HSE06 run on RuNi2Cu [P-6m2] finished: near-Fermi-level density of states (DOS, window half-width ≈ 0.2 eV) = 0.619 states/eV per atom, mean carrier speed at the Fermi energy = 5.080 10⁵ m/s
LDA run on MgRu2Ge2 [I4/mmm] finished: near-Fermi-level density of states (DOS, window half-width ≈ 0.2 eV) = 0.245 states/eV per atom
r²SCAN+D3(BJ)-ATM run on PdAuLaGe2 [I-4m2, tetragonal] finished: near-Fermi-level density of states (DOS, window half-width ≈ 0.2 eV) = 0.356 states/eV per atom
HSE03+SOC run on AlGa2Ti [I-4m2, tetragonal], on the lattice of ZrGa2Al finished: near-Fermi-level density of states (DOS, window half-width ≈ 0.2 eV) = 0.342 states/eV per atom, mean carrier speed at the Fermi energy = 6.276 10⁵ m/s
AM05 run on MgScZnSn [F-43m] finished: near-Fermi-level density of states (DOS, window half-width ≈ 0.2 eV) = 0.764 states/eV per atom, mean carrier speed at the Fermi energy = 5.000 10⁵ m/s
r²SCAN run on CrMo3Ru2 [R-3m], -1.2% biaxial strain in the (11-20) plane finished: near-Fermi-level density of states (DOS, window half-width ≈ 0.2 eV) = 0.619 states/eV per atom, total energy per atom referenced to zero strain = 6.226 meV per atom, half-trace of the in-plane stress tensor (compression negative) = -5.706 GPa
LDA run on rock-salt ScSe [Fm-3m] finished: near-Fermi-level density of states (DOS, window half-width ≈ 0.2 eV) = 0.569 states/eV per atom, mean carrier speed at the Fermi energy = 6.868 10⁵ m/s
r²SCAN+SOC run on PbSnGe4 [Imm2, orthorhombic], +4.5% shear strain between [010] and [100] finished: near-Fermi-level density of states (DOS, window half-width ≈ 0.2 eV) = 0.127 states/eV per atom